Computed values

[HSE06 ΔSCF on r2SCAN geometries] amorphous 2:2:1 indium-gallium-zinc oxide, Zn atom (neighbours O at 1.88, 2.01 and 2.14 Å; H at 1.61 Å; nearest metal In at 3.27 Å; 1.61 Å from the defect) at interstitial H (charge -1; as H on metal; nearest metals Zn at 1.6 Å, In at 2.1 Å, Ga at 2.7 Å, In at 2.8 Å and In at 3.3 Å) (remark: not checked against measurements; a learned potential made the glass; usually not the lowest form at this charge; includes a lasting rearrangement of the glass; without the cell's charged background, about 0.2 eV higher per unit of positive charge): EB(Zn 2p) − ⟨EB(Zn 2p, defect-free film)⟩ = -0.17 eV
[r²SCAN] amorphous In-Ga-Zn oxide (In:Ga:Zn = 3:1:1), O atom (bonded to 1 In and 2 Zn; 3.60 Å from the defect) at interstitial H (charge -1; as a hydroxyl; nearest metals In at 2.7 Å, In at 2.8 Å, In at 2.9 Å, Ga at 2.9 Å and Zn at 3.1 Å) (remark: such values missed their lab check; a learned potential made the glass; it may ionize in a larger cell; metals trap two of the electrons, and in HSE06 such forms are almost never as stable as charge +1; includes a lasting rearrangement of the glass): ¹⁷O quadrupolar coupling constant C_Q = 5.13 MHz, quadrupolar asymmetry parameter ηQ = 0.57
[optB88-vdW//r2SCAN+rVV10] bare TiN(100), bis(ethylcyclopentadienyl)ruthenium adsorbed on a full inhibitor layer of CF3COOH (bound by CF3COOH → C2O2F3* + ½ H2; 5.6 per nm²), 1.78 nm² cell (remark: not checked against measurements): E_ads of the molecule (negative = bound) = -1.03 eV
[r²SCAN] amorphous oxide of Ga and Zn in the atomic ratio 1:1, Zn atom (neighbours O at 1.97, 2.01 and 2.11 Å; H at 1.66 Å; nearest metal Zn at 2.64 Å; 1.66 Å from the defect) at interstitial H (charge -1; as H on metal; nearest metals Zn at 1.7 Å, Zn at 1.9 Å, Zn at 2.3 Å, Zn at 2.8 Å and Zn at 3.0 Å) (remark: not checked against measurements; a learned potential made the glass; usually not the lowest form at this charge; includes a lasting rearrangement of the glass; without the cell's charged background, about 0.2 eV higher per unit of positive charge; with the core hole its sign may differ): initial-state chemical shift of the Zn 1s binding energy from its mean in the defect-free film = 0.74 eV, defect-induced initial-state shift in the Zn 1s binding energy of the same atom = 0.40 eV